DFT results

CHGNet 0.3.0 (machine-learned potential) run on ordered Sn0.125Ge0.125Si0.75 in No. 6, +2.25% shear deformation between [100] and [001] finished: lowest optical phonon at the zone centre (negative if imaginary) = 56.95 cm⁻¹
PBEsol run on CeO4Sn in No. 123, (001) plane strained biaxially by -1.5% finished: lowest optical phonon at the zone centre (negative if imaginary) = -250.7 cm⁻¹